{"formula": "Rb2NbMnF6", "sg": "No. 225", "xc": "DFT-HSE06", "formation energy per atom [eV per atom]": -2.72}
{"formula": "CaZnCl4", "sg": "No. 88", "xc": "DFT-HSE06", "calculated energy band gap [eV]": 5.85}
{"formula": "Ta4GaSiN2", "sg": "No. 187", "xc": "DFT-PBEsol", "mean atomic volume [Å³/atom]": 13.3}
{"formula": "SrIrAs", "sg": "No. 194", "xc": "DFT (LDA)", "mean atomic volume [Å³/atom]": 22.1}
{"formula": "Cs3SeO4H", "sg": "P-43m", "xc": "mBEEF", "formation energy per atom [eV per atom]": -1.34}
{"formula": "RbMg4Sb3", "sg": "No. 123", "case": "at 2 GPa", "xc": "BLYP", "mean atomic volume [Å³/atom]": 30.9}
{"formula": "CaGe4O9", "sg": "No. 5", "case": "+0.5% biaxial strain in the (010) plane", "xc": "SCAN+rVV10", "calculated energy band gap [eV]": 3.73}
{"formula": "CsGaSbH", "sg": "No. 156", "xc": "PET-OMat-S (machine-learned potential)", "min. optical phonon freq. at Γ (imag. as negative) [cm⁻¹]": 51.35}
{"formula": "In2TeSe", "sg": "No. 8", "case": "+3% uniaxial strain along [010]", "xc": "HSE06+D3", "unit-cell edge length a [Å]": 11.66, "lattice parameter b [Å]": 4.348, "unit-cell parameter c [Å]": 5.188, "density [g/cm³]": 5.791, "mean NN distance [Å]": 2.730, "min. In–1NN distance [Å]": 2.675}
{"formula": "LaYCo2Ge2Si4", "sg": "No. 38", "xc": "SevenNet-l3i5 (machine-learned potential)", "mean atomic volume [Å³/atom]": 17.0}
{"formula": "ZrV2TaN4", "sg": "No. 10", "xc": "DFT-r2SCAN", "mean atomic volume [Å³/atom]": 10.4}
{"formula": "FeCd2Ag", "sg": "No. 123", "case": "+3% biaxial strain in the (001) plane", "xc": "MACE-MPA-0 (machine-learned potential)", "min. optical phonon freq. at Γ (imag. as negative) [cm⁻¹]": 72.03}
{"formula": "BeZnGe2Bi4", "sg": "No. 82", "xc": "MS2", "remark": "doubtful: it includes the strain energy of another functional's geometry", "formation energy per atom [eV per atom]": 0.23}
{"formula": "Sc3Pd2Ni", "sg": "No. 123", "case": "-2% uniaxial strain along [110]", "xc": "MACE-MPA-0 (machine-learned potential)", "min. optical phonon freq. at Γ (imag. as negative) [cm⁻¹]": 71.71}
{"formula": "MgCa2S3", "sg": "No. 71", "xc": "DFT-HSE06", "formation energy per atom [eV per atom]": -2.04}
{"formula": "BaSr2FeO5", "sg": "No. 71", "xc": "DFT-HSE06", "D(E) averaged from about 0.4 eV below to about 0.4 eV above EF [states/eV per atom]": 0.162, "spin polarization around the Fermi energy [%]": 100, "largest atomic spin magnetic moment [μ_B]": 3.678}
{"formula": "Sc2AuCu", "sg": "Fm-3m", "xc": "DFT-HSE06", "formation energy per atom [eV per atom]": -0.59}
{"formula": "CaRu2Ga3", "sg": "No. 191", "xc": "DFT-PBEsol", "compression modulus [GPa]": 120}
{"formula": "RbCsBr2", "sg": "No. 166", "xc": "r2SCAN+SOC", "mean atomic volume [Å³/atom]": 45.1}
{"formula": "Ba2MgWO6 (barium magnesium tungstate)", "sg": "No. 225", "case": "on the lattice of Ba2CdWO6", "xc": "mTASK", "calculated energy band gap [eV]": 3.88}
{"formula": "Al2B6N5P3", "sg": "P3m1", "case": "-4.5% biaxial strain in the (0001) plane", "xc": "DFT-r2SCAN", "strain energy [meV per atom]": 67.76, "mean biaxial stress (tension positive) [GPa]": -26.36}
{"formula": "PbCdSnS3", "sg": "No. 156", "case": "+1.5% biaxial strain in the (0001) plane, other dimensions held", "xc": "SevenNet-0 (machine-learned potential)", "strain energy [meV per atom]": 3.498, "mean biaxial stress (tension positive) [GPa]": 1.475}
{"formula": "Sn3S2Se4", "sg": "No. 8", "xc": "TASK", "calculated minimum direct band gap [eV]": 1.505}
{"formula": "V3TiC4", "sg": "No. 65", "xc": "MACE-MPA-0 (machine-learned potential)", "formation energy per atom [eV per atom]": -0.59}